B at the coherent twin boundary of a Σ3 (111)[1-10] symmetric tilt bicrystal of fcc Ir, solute coverage of 1.3 nm⁻²; RPBE (remark: the same calculation in r2SCAN missed its lab check; the solute's site lies off the boundary plane); segregation energy from its most stable site in bulk Ir (negative if bound) (most stable site) 0.02 eV